Computed values

hexagonal Mg(OH)Cl (magnesium hydroxide chloride) (P63mc, #186)
functional: r2SCAN + spin-orbit coupling
valence spin splitting: 0.00 meV
conduction spin splitting: 0.00 meV

tetragonal NaPbInF6 (P42nm, #102)
functional: r2SCAN + spin-orbit coupling
valence spin splitting: 3 meV
conduction spin splitting: 120 meV
conduction spin splitting coefficient α: 0.56 eV Å

Ag8SiS6 (Pmn21)
functional: r2SCAN + spin-orbit coupling
valence spin splitting: 74 meV
conduction spin splitting: 0.00 meV

orthorhombic HfTiO4 (hafnium titanate) (Cmmm, #65)
functional: r2SCAN + spin-orbit coupling
valence spin splitting: 0.00 meV
valence spin splitting coefficient α: 0.00 eV Å
conduction spin splitting: 0.00 meV
conduction spin splitting coefficient α: 0.00 eV Å

monoclinic CdBrF (P21/m, #11)
functional: r2SCAN + spin-orbit coupling
valence spin splitting: 0.00 meV
valence spin splitting coefficient α: 0.00 eV Å
conduction spin splitting: 0.00 meV
conduction spin splitting coefficient α: 0.00 eV Å

orthorhombic CaPd3O6 (Cmmm, #65)
functional: r2SCAN + spin-orbit coupling
valence spin splitting: 0.00 meV
valence spin splitting coefficient α: 0.00 eV Å
conduction spin splitting: 0.00 meV
conduction spin splitting coefficient α: 0.00 eV Å

BaV2TeO8 (C2/m)
functional: r2SCAN + spin-orbit coupling
valence spin splitting: 0.00 meV
valence spin splitting coefficient α: 0.00 eV Å
conduction spin splitting: 0.00 meV
conduction spin splitting coefficient α: 0.00 eV Å

rhombohedral LuBiO3 (R-3, #148)
functional: r2SCAN + spin-orbit coupling
valence spin splitting: 0.00 meV
valence spin splitting coefficient α: 0.00 eV Å
conduction spin splitting: 0.00 meV
conduction spin splitting coefficient α: 0.00 eV Å